formula, symmetry, system, functional, remark, result
BaH2I2O7, C2/c, "As substituting for O (site 4 of 4), 1 in 14", DFT-PBEsol, -, mean dopant–nearest-neighbour distance 1.921 Å; ΔV/V (per-atom volumes) 13.87 %
silver tetracyanoborate, "P-43m, no. 215", "Cl_C, site fraction 1/12", DFT-r2SCAN, -, mean dopant–nearest-neighbour distance 1.623 Å; ΔV/V (per-atom volumes) -0.739 %
Cs2MgFeC6N6, "Fm-3m, no. 225", "Al_C, site fraction 1/12", DFT-HSE06, -, mean dopant–nearest-neighbour distance 1.726 Å; ΔV/V (per-atom volumes) 2.273 %
InSiTe3, P-31m, "Rh substituting for Te, 16.7% Rh", r²SCAN+D3(BJ), -, mean dopant–nearest-neighbour distance 2.284 Å; ΔV/V (per-atom volumes) -15.80 %
3R beta-CuCNS, -, "Br_S, site fraction 1/8", DFT-r2SCAN, -, mean dopant–nearest-neighbour distance 1.780 Å; ΔV/V (per-atom volumes) 4.268 %
Na2LaO6I, R-3, "Cl substituting for O, 1 in 18", DFT-HSE06, doubtful: a label or description may not fit the structure that was computed, mean dopant–nearest-neighbour distance 2.615 Å
Zr6Sn2O, "P4/mnc, no. 128", "Hf_Zr (13-fold site), site fraction 1/24", DFT-r2SCAN, doubtful: two programs disagree under PBEsol, mean dopant–nearest-neighbour distance 2.356 Å
Fr3MnO4, Imm2, "Cl substituting for O (6-fold site), 1 in 16", DFT-r2SCAN, -, mean dopant–nearest-neighbour distance 2.599 Å; ΔV/V (per-atom volumes) 5.720 %
CsK2YbP2O8, "P-3m1, no. 164", "Se_O (site 1 of 2), site fraction 1/16", DFT-r2SCAN, -, mean dopant–nearest-neighbour distance 2.186 Å; ΔV/V (per-atom volumes) 12.36 %
In2AlF6, C2/m, "O substituting for F (2-fold site), 16.7% O", DFT-r2SCAN, -, mean dopant–nearest-neighbour distance 1.797 Å; ΔV/V (per-atom volumes) 5.549 %
NaAlP2S6, "Fdd2, no. 43", "Br_S (site 2 of 3), site fraction 1/24", DFT-HSE06, doubtful: a label or description may not fit the structure that was computed, mean dopant–nearest-neighbour distance 2.476 Å
TlInTiF6, "Cm, no. 8", "S_F (site 3 of 4), site fraction 1/24", DFT-HSE06, doubtful: a label or description may not fit the structure that was computed, mean dopant–nearest-neighbour distance 2.520 Å
NaPb2O6I, "P21/c, no. 14", "F_O (site 3 of 3), site fraction 1/24", DFT-HSE06, doubtful: a label or description may not fit the structure that was computed, mean dopant–nearest-neighbour distance 2.117 Å
Cs2OsO2Cl4, "I4/mmm, no. 139", "S_Cl, 25% S-doped", DFT-HSE06, -, mean dopant–nearest-neighbour distance 2.200 Å
RbScHgF6, P312, "O substituting for F, 16.7% O", DFT-HSE06, doubtful: the result may have an error that comes from the set-up or the analysis, mean dopant–nearest-neighbour distance 2.061 Å